DFT results

r²SCAN+rVV10 gives GeH₄ on a β-Si₃N₄(0001) substrate with OH and NH areal densities of 6.0 and 6.0 nm⁻², respectively (not dissociated, surface concentration 0.67E14 cm-2) (remark: the surface is metastable, as it has a lower form) a minimum non-bonding separation of adsorbate Ge from surface O of 3.38 Å and a largest Ge-H bond length change, adsorbed minus free molecule of 0.006 Å. r²SCAN+rVV10 gives GeH₄/α-quartz SiO₂(0001) (bare, Si–O–Si-terminated) (not dissociated, surface concentration 0.70E14 cm-2) a minimum non-bonding separation of adsorbate Ge from surface O of 3.29 Å and a largest Ge-H bond length change, adsorbed minus free molecule of 0.003 Å.